Simulation summary

With MACE-MPA-0 (machine-learned potential), we obtain for RuNi2Al3 in #164 (+1.5% biaxial strain in the (11-20) plane) an energy difference ΔE with respect to the unstrained lattice of 5.458 meV atom⁻¹ and an average in-plane stress (tensile positive) of 4.450 GPa.

Calculations on Zn2Si2PSb2As in #5 (+4.5% biaxial strain in the (001) plane, other dimensions held) with r2SCAN yield an energy difference ΔE with respect to the unstrained lattice of 43.51 meV atom⁻¹ and an average in-plane stress (tensile positive) of 5.938 GPa.

Calculations on BaPbSn2O6 in #25 (-4.5% biaxial strain in the (010) plane) with PBEsol yield an energy difference ΔE with respect to the unstrained lattice of 62.36 meV atom⁻¹ and an average in-plane stress (tensile positive) of -17.30 GPa.

Calculations on Ba6MgPbO2 in #225 (+2% biaxial strain in the (001) plane, other dimensions held) with PET-MAD-S 1.6 (machine-learned potential) yield an energy difference ΔE with respect to the unstrained lattice of 6.440 meV atom⁻¹ and an average in-plane stress (tensile positive) of 1.484 GPa.

Calculations on L12 Pt3Al (+1.6% biaxial strain in the (110) plane) with MEAM (force field) yield an energy difference ΔE with respect to the unstrained lattice of 8.049 meV atom⁻¹ and an average in-plane stress (tensile positive) of 5.509 GPa.

With PBEsol, we obtain for VPd4Au3 in Fmmm (-3% biaxial strain in the (001) plane) (remark: doubtful) an energy difference ΔE with respect to the unstrained lattice of 18.03 meV atom⁻¹.

With SevenNet-l3i5 (machine-learned potential), we obtain for perovskite KNiF3 in #221 (-0.75% biaxial strain in the (001) plane) an energy difference ΔE with respect to the unstrained lattice of 0.751 meV atom⁻¹ and an average in-plane stress (tensile positive) of -1.202 GPa.

Calculations on Zn3Ga2Se6 in #146 (+2% biaxial strain in the (10-10) plane, other dimensions held) with PET-MAD-S 1.6 (machine-learned potential) yield an energy difference ΔE with respect to the unstrained lattice of 6.239 meV atom⁻¹ and an average in-plane stress (tensile positive) of 2.003 GPa.